Relaxed structures from a DFT study of Si on C's site near the interface of SiO2 on the polar faces of 4H-SiC (model 3)

They can include metastable forms and reference structures, such as a clean host or a free molecule. Learned potentials proposed many of the starting structures, and made any amorphous part.

A periodic cell (C181H16O124Si239, charge +1, net moment 1 μB), relaxed in HSE06:
560
Lattice="10.6704 11.089 0 -11.524 11.089 0 -0.2774 0.1456 26.3739" pbc="T T T"
C 4.117 4.494 0.606
C 3.273 7.484 0.59
C 3.691 15.585 0.612
C 2.845 18.574 0.594
C -0.972 3.014 0.733
C 1.15 5.222 0.747
C -5.591 9.645 0.686
C 5.506 9.647 0.681
C -3.493 11.878 0.679
C 7.604 11.88 0.674
C -6.496 12.613 0.704
C 4.6 12.618 0.705
C -1.396 14.102 0.737
C -4.392 14.852 0.681
C 6.704 14.855 0.683
C 0.035 0.055 0.752
C 1.954 2.183 0.75
C -1.806 5.969 0.798
C -4.788 6.71 0.77
C 6.31 6.709 0.762
C 0.33 8.173 0.794
C -2.589 8.98 0.819
C 8.51 8.981 0.815
C -8.688 10.413 0.837
C 2.41 10.414 0.834
C -0.391 11.144 0.753
C 1.528 13.274 0.751
C 0.726 16.31 0.752
C -2.228 17.055 0.794
C -0.095 19.262 0.796
Si -7.812 13.838 1.235
Si 3.284 13.842 1.24
Si 0.722 3.498 1.337
Si -2.253 4.244 1.325
Si 2.862 5.74 1.262
Si -6.089 7.941 1.306
Si 5.01 7.942 1.298
Si -6.913 10.884 1.285
Si 4.185 10.888 1.28
Si -1.755 12.354 1.28
Si 9.342 12.355 1.277
Si -4.789 13.116 1.312
Si 6.308 13.118 1.312
Si 0.298 14.588 1.342
Si -2.678 15.332 1.324
Si -5.679 16.069 1.301
Si 5.417 16.071 1.308
Si 2.436 16.83 1.27
Si -3.495 18.292 1.343
Si -0.11 6.457 1.368
Si -3.072 7.206 1.353
Si 2.026 8.66 1.369
Si -0.873 9.447 1.407
Si -3.925 10.183 1.371
Si 7.174 10.186 1.364
Si -0.533 17.545 1.37
Si 1.6 19.749 1.376
Si -1.297 20.536 1.407
Si -9.902 11.634 1.624
Si 1.197 11.637 1.622
C 0.742 3.498 3.228
C -2.245 4.238 3.22
C 2.882 5.729 3.174
C -3.083 7.216 3.238
C -6.09 7.941 3.203
C 5.009 7.943 3.194
C -3.934 10.162 3.244
C 7.166 10.167 3.235
C -6.931 10.886 3.2
C 4.167 10.891 3.195
C -1.797 12.365 3.204
C 9.301 12.366 3.201
C -4.799 13.11 3.202
C 6.299 13.112 3.202
C -7.803 13.846 3.161
C 3.293 13.851 3.168
C 0.318 14.589 3.234
C -2.672 15.325 3.218
C -5.667 16.067 3.19
C 5.43 16.069 3.198
C 2.457 16.82 3.181
C -3.506 18.303 3.226
C -0.101 6.46 3.252
C 2.036 8.668 3.257
C -0.926 9.426 3.283
C -0.525 17.548 3.253
C 1.612 19.755 3.263
C -1.348 20.516 3.284
C -9.912 11.632 3.414
C 1.186 11.637 3.412
Si 2.455 3.994 3.812
Si -3.524 5.475 3.838
Si 4.583 6.213 3.815
Si -4.377 8.432 3.849
Si 6.73 8.435 3.827
Si 3.741 9.173 3.845
Si -5.226 11.386 3.846
Si 5.872 11.388 3.842
Si -3.088 13.598 3.835
Si 8.011 13.599 3.836
Si -6.09 14.343 3.814
Si 5.007 14.346 3.818
Si 2.03 15.092 3.828
Si -3.951 16.564 3.831
Si 4.155 17.304 3.832
Si 0.308 1.793 3.903
Si -0.534 4.737 3.859
Si 1.606 6.944 3.858
Si -1.373 7.697 3.879
Si -7.356 9.168 3.86
Si 0.76 9.892 3.931
Si -2.222 10.653 3.872
Si 8.88 10.654 3.867
Si -8.181 12.135 3.882
Si 2.916 12.139 3.883
Si -0.119 12.885 3.905
Si -0.962 15.826 3.858
Si 1.183 18.033 3.869
Si -1.798 18.786 3.873
Si 0.34 20.974 3.943
C 2.458 3.984 5.71
C -3.52 5.476 5.736
C 4.588 6.215 5.712
C -4.377 8.427 5.744
C 6.74 8.434 5.714
C 3.741 9.178 5.741
C -5.226 11.382 5.74
C 5.873 11.384 5.739
C -3.091 13.602 5.735
C 8.01 13.602 5.736
C -6.085 14.344 5.718
C 5.014 14.345 5.72
C 2.033 15.09 5.732
C -3.949 16.565 5.731
C 4.16 17.304 5.729
C 0.319 1.787 5.784
C -0.524 4.741 5.757
C 1.611 6.952 5.753
C -1.376 7.696 5.773
C -7.358 9.17 5.755
C 0.748 9.914 5.8
C -2.232 10.649 5.765
C 8.872 10.65 5.76
C -8.195 12.129 5.769
C 2.9 12.135 5.772
C -0.111 12.881 5.785
C -0.955 15.83 5.753
C 1.185 18.039 5.762
C -1.801 18.785 5.764
C 0.334 20.988 5.816
Si 2.884 5.698 6.325
Si 5.039 7.944 6.31
Si -4.803 13.109 6.345
Si 6.296 13.113 6.345
Si -5.661 16.071 6.34
Si 5.439 16.072 6.346
Si 0.757 3.51 6.379
Si -2.233 4.244 6.355
Si -0.093 6.466 6.388
Si -3.089 7.2 6.366
Si -6.083 7.934 6.368
Si 2.027 8.687 6.364
Si -0.958 9.419 6.408
Si -3.944 10.148 6.367
Si 7.162 10.151 6.355
Si -6.927 10.889 6.378
Si 4.17 10.896 6.376
Si -9.913 11.64 6.399
Si 1.179 11.649 6.398
Si -1.814 12.375 6.38
Si 9.287 12.374 6.377
Si -7.784 13.855 6.36
Si 3.313 13.865 6.366
Si 0.328 14.606 6.381
Si -2.662 15.332 6.351
Si 2.461 16.809 6.371
Si -0.521 17.554 6.381
Si -3.51 18.29 6.352
Si 1.615 19.756 6.405
Si -1.379 20.504 6.404
C -2.222 4.25 8.239
C 2.881 5.685 8.207
C 5.057 7.947 8.186
C 2.018 8.702 8.248
C 7.164 10.142 8.248
C -4.807 13.106 8.23
C 6.293 13.109 8.231
C -7.793 13.85 8.246
C 3.305 13.862 8.25
C -2.656 15.338 8.235
C -5.666 16.072 8.238
C 5.437 16.073 8.233
C -3.503 18.292 8.241
C 0.764 3.509 8.273
C -0.08 6.477 8.29
C -3.08 7.203 8.252
C -6.086 7.929 8.256
C -0.953 9.424 8.303
C -3.943 10.14 8.256
C -6.936 10.884 8.259
C 4.16 10.892 8.269
C -9.92 11.638 8.294
C 1.173 11.651 8.296
C -1.812 12.372 8.257
C 9.292 12.369 8.255
C 0.331 14.607 8.271
C 2.457 16.812 8.262
C -0.515 17.565 8.273
C 1.609 19.76 8.295
C -1.378 20.508 8.297
Si 3.332 7.439 8.658
Si -3.939 3.755 8.831
Si -4.369 14.838 8.83
Si -5.204 17.799 8.84
Si 2.039 2.273 8.916
Si -0.95 3.001 8.87
Si 4.148 4.47 8.883
Si 1.187 5.23 8.911
Si -1.794 5.981 8.882
Si -4.787 6.71 8.863
Si 0.33 8.206 8.943
Si -2.658 8.917 8.917
Si -5.654 9.651 8.88
Si 5.454 9.664 8.857
Si -8.64 10.396 8.912
Si 2.447 10.414 8.915
Si 10.563 11.144 8.924
Si -0.54 11.153 8.93
Si -3.518 11.87 8.858
Si 7.584 11.875 8.85
Si -6.522 12.612 8.865
Si 4.576 12.631 8.869
Si 1.609 13.381 8.917
Si -1.38 14.094 8.87
Si 3.727 15.579 8.884
Si 0.755 16.331 8.907
Si -2.219 17.067 8.87
Si 2.881 18.525 8.917
Si -0.096 19.284 8.939
Si -3.076 20.004 8.909
C -3.934 3.758 10.695
C -4.779 6.712 10.74
C -3.526 11.857 10.73
C 7.578 11.87 10.724
C -6.526 12.586 10.749
C -1.38 14.086 10.749
C -4.365 14.839 10.694
C -5.163 17.785 10.731
C -0.961 2.982 10.751
C 1.148 5.201 10.827
C -1.775 5.987 10.768
C -2.664 8.91 10.831
C -5.661 9.638 10.764
C 5.466 9.69 10.756
C -8.647 10.398 10.806
C 2.424 10.492 10.823
C -0.553 11.168 10.844
C 10.551 11.151 10.836
C 4.564 12.633 10.754
C -9.484 13.361 10.83
C 1.607 13.415 10.827
C -7.367 15.492 10.79
C 3.719 15.582 10.777
C 0.75 16.343 10.806
C -2.191 17.067 10.758
C 2.871 18.52 10.825
C -3.067 19.993 10.829
Si 3.225 7.408 10.866
C 0.289 8.236 10.88
C -0.092 19.301 10.86
Si -2.217 4.249 11.308
Si -5.224 4.987 11.298
Si -4.808 13.101 11.274
Si 6.293 13.12 11.275
Si -2.647 15.334 11.302
Si -5.654 16.053 11.306
Si 0.715 3.477 11.423
Si -3.079 7.16 11.433
Si -6.075 7.911 11.384
Si -3.96 10.14 11.382
Si 7.19 10.168 11.386
Si -6.93 10.869 11.388
Si 4.16 10.915 11.399
Si -9.922 11.634 11.438
Si 1.15 11.713 11.448
Si -1.87 12.392 11.427
Si 9.238 12.38 11.422
Si 0.301 14.629 11.409
Si -3.455 18.243 11.44
Si -0.088 6.482 11.477
Si 5.304 8.003 11.474
Si -9.047 8.693 11.486
Si -0.995 9.462 11.524
Si -7.755 13.8 11.474
Si 3.328 13.88 11.47
Si 2.446 16.795 11.47
Si -0.503 17.573 11.46
Si -1.369 20.528 11.511
Si 2.829 5.42 11.65
Si 1.874 8.918 11.657
C -2.187 4.261 13.131
C -5.243 4.991 13.111
C -4.817 13.087 13.081
C 6.286 13.092 13.083
C -2.626 15.351 13.122
C -5.679 16.079 13.117
C 0.705 3.508 13.309
C -6.072 7.879 13.256
C 5.031 7.892 13.301
C -3.97 10.114 13.255
C 7.139 10.116 13.259
C -6.914 10.877 13.272
C 4.185 10.896 13.28
C -9.926 11.672 13.32
C 1.159 11.702 13.336
C 9.174 12.393 13.341
C 0.271 14.628 13.288
C -0.065 6.495 13.389
C -3.075 7.111 13.357
C -9.017 8.723 13.416
C -1.925 12.404 13.355
C 2.436 16.773 13.425
C -0.49 17.586 13.379
C -3.497 18.198 13.364
C -0.964 9.477 13.487
C -7.734 13.852 13.464
C 3.362 13.881 13.451
C -1.375 20.553 13.471
C 2.848 5.619 13.566
C 2.036 8.776 13.552
Si 0.227 1.782 13.843
Si -2.819 2.663 13.849
Si -4.364 8.354 13.836
Si -5.211 11.424 13.767
Si 5.897 11.437 13.772
Si -3.252 13.75 13.847
Si -0.584 4.762 13.898
Si -3.564 5.27 13.87
Si 4.637 6.124 13.893
Si 6.772 8.368 13.878
Si -8.172 12.095 13.928
Si 2.917 12.129 13.927
Si -0.205 12.914 13.85
Si -5.882 14.382 13.884
Si 5.219 14.399 13.88
Si -1.023 15.864 13.886
Si -3.994 16.349 13.876
Si 4.203 17.229 13.857
Si -1.396 7.693 14.016
Si -7.244 9.156 13.956
Si 3.847 9.194 13.998
Si -2.343 10.675 13.999
Si 8.781 10.672 13.997
Si 1.954 15.021 14.033
Si 1.226 18.092 14.032
Si -1.802 18.779 14.014
Si 2.373 3.861 14.117
Si 1.622 6.999 14.087
Si -10.291 9.986 14.062
Si 0.755 10.044 14.142
C -3.938 3.735 15.091
C -4.369 14.819 15.09
O -5.087 11.655 15.38
O 6.027 11.653 15.384
O 0.051 1.822 15.45
O -0.86 4.846 15.529
O 4.92 5.968 15.491
H -1.41 7.658 15.497
O -4.394 8.25 15.459
O 6.737 8.272 15.492
O -8.131 11.919 15.549
O 2.973 11.919 15.544
O -0.348 12.999 15.46
O -1.349 15.945 15.511
O 4.42 17.017 15.466
H -1.829 18.755 15.495
O -6.87 9.136 15.583
O 4.253 9.147 15.613
O -2.659 10.688 15.628
O 8.457 10.691 15.626
O 2.017 3.553 15.725
O 1.714 7.189 15.721
O -10.089 10.216 15.706
O 1.612 14.76 15.662
O 1.357 18.305 15.663
O 0.922 10.328 15.774
H -3.935 3.73 16.175
H -4.363 14.811 16.175
Si -4.006 11.106 16.449
Si 0.952 2.582 16.547
Si -5.551 8.736 16.482
Si 5.574 8.758 16.514
Si 7.118 11.123 16.453
Si 0.575 13.789 16.52
Si -9.144 11.224 16.601
Si 1.936 11.306 16.625
Si -0.576 4.86 17.122
Si 4.75 6.061 17.088
Si -1.035 16.014 17.097
Si 4.271 17.127 17.063
Si 1.432 17.868 17.222
Si 1.864 6.728 17.267
O -4.811 9.947 17.263
O 6.315 9.972 17.284
O 1.284 12.611 17.348
O -9.884 12.468 17.354
O -0.073 3.371 17.512
O 3.213 5.893 17.474
O -5.889 7.522 17.489
O 5.247 7.546 17.524
O -3.631 12.289 17.459
O 7.488 12.309 17.459
O -0.437 14.567 17.507
O 0.137 17.01 17.467
O 2.735 16.969 17.476
O 0.652 5.765 17.56
O -8.37 10.519 17.813
O 2.681 10.56 17.828
O 5.061 15.938 17.789
O -5.987 15.957 17.808
O -1.757 5.515 18.017
O -2.212 16.618 18.031
O 1.818 7.826 18.446
O 1.403 18.948 18.422
Si -3.916 12.745 18.96
Si 7.179 12.764 18.959
O -4.469 14.261 19.012
O 6.607 14.271 19.001
Si -5.775 15.189 19.214
Si 5.291 15.187 19.2
O -0.591 7.646 19.436
Si -8.505 10.536 19.428
Si 2.569 10.537 19.444
O -1.007 18.754 19.436
Si -1.478 6.274 19.45
Si -1.901 17.386 19.455
O -7.037 14.268 19.629
O 4.039 14.256 19.627
Si 0.904 8.213 19.741
O -4.992 11.767 19.685
O 6.108 11.776 19.679
Si 0.493 19.318 19.726
O -9.928 9.838 19.841
O -2.518 12.664 19.77
O 8.572 12.694 19.778
O -7.255 9.625 19.925
O 3.829 9.623 19.912
O 1.154 9.822 19.852
O -2.932 6.685 19.992
O -8.445 12.038 20.049
O -3.348 17.807 20.015
O 2.627 12.029 20.084
O -5.12 5.221 20.327
O -5.512 16.305 20.346
O -0.703 5.174 20.366
O -1.119 16.284 20.363
O -5.22 7.869 20.517
O 5.862 7.864 20.516
Si -4.328 6.552 20.782
Si -7.665 13.274 20.757
Si 3.419 13.272 20.767
Si -4.747 17.654 20.794
Si -6.314 8.94 21.046
Si 4.769 8.94 21.037
O 1.346 7.621 21.191
O 0.945 18.722 21.173
Si -5.237 11.692 21.296
Si 5.856 11.692 21.29
Si -2.457 12.761 21.376
Si 8.633 12.765 21.385
O 5.583 10.163 21.736
O -6.49 12.632 21.668
O 4.605 12.633 21.666
O -8.589 14.148 21.745
O -1.66 3.166 21.827
Si -0.739 4.483 21.824
O -5.502 10.163 21.75
O 2.506 14.15 21.76
O -2.075 14.255 21.797
Si -1.164 15.578 21.814
O 3.799 8.148 22.045
O -1.4 11.726 22.007
O 9.695 11.727 22.003
O -3.912 12.331 21.97
O 7.18 12.323 21.972
O 2.8 5.707 22.097
O -7.279 8.142 22.054
O 2.375 16.799 22.099
Si 2.467 7.28 22.308
Si 2.051 18.374 22.304
O 0.707 4.145 22.427
O -3.978 6.369 22.354
O 0.278 15.244 22.43
O -4.409 17.485 22.369
Si 2.305 4.258 22.617
Si 1.876 15.354 22.625
O -1.455 5.53 22.8
O -1.893 16.614 22.793
O -2.336 9.625 23.276
O 8.764 9.624 23.274
Si -2.846 5.985 23.429
Si -3.273 17.08 23.434
Si -1.593 11.053 23.454
Si 9.505 11.054 23.451
O 2.026 7.595 23.871
O 1.602 18.69 23.866
O -11.222 11.042 24.123
O -0.125 11.039 24.124
O 2.709 4.188 24.2
O 2.278 15.286 24.209
O -2.437 7.268 24.301
O -2.851 18.358 24.308
Si -3.03 8.733 24.433
Si -3.449 19.823 24.433
O -3.35 4.917 24.501
O -4.635 8.629 24.538
O 6.47 8.628 24.539
O -2.501 11.905 24.472
O 8.594 11.908 24.466
O -3.781 16.01 24.502
O -6.253 15.2 24.622
O 4.842 15.207 24.625
O -7.128 9.107 24.701
O 3.975 9.1 24.695
O -5.143 11.108 24.686
O 5.955 11.107 24.68
O -4.371 13.52 24.674
O 6.719 13.521 24.674
O 4.081 6.396 24.768
O 3.654 17.491 24.773
Si 3.913 4.814 25.11
Si -7.922 7.729 25.058
Si 3.178 7.725 25.056
Si 3.485 15.909 25.115
Si -5.707 9.676 25.206
Si 5.393 9.674 25.201
Si -3.932 12.08 25.2
Si 7.163 12.082 25.195
Si -4.771 14.963 25.202
Si 6.324 14.965 25.203
Si -10.702 11.487 25.573
Si 0.396 11.489 25.572
O 1.364 1.968 25.726
O 0.937 13.058 25.727
O -2.545 9.41 25.81
O 8.558 9.416 25.808
O -9.355 10.555 25.804
O 1.743 10.558 25.802
H -1.219 3.184 26.01
H 0.816 5.36 26.023
H -5.046 6.858 26.049
H 6.05 6.856 26.041
H -6.764 12.739 25.98
H 4.331 12.749 25.981
H -1.639 14.27 26.013
H 0.396 16.448 26.028
H -2.056 6.134 26.082
H 0.05 8.329 26.071
H -2.471 17.216 26.079
H -0.372 19.418 26.074
